Calculated properties

HSE06 run on Sc2Cr2CSi2 (space group C2/m), (010) surface, 8.6 Å film finished: work function = 3.99 eV
PBEsol run on Nb6Mo5Al (space group Immm) (remark: without LO-TO splitting) finished: highest zone-center phonon frequency = 320 cm⁻¹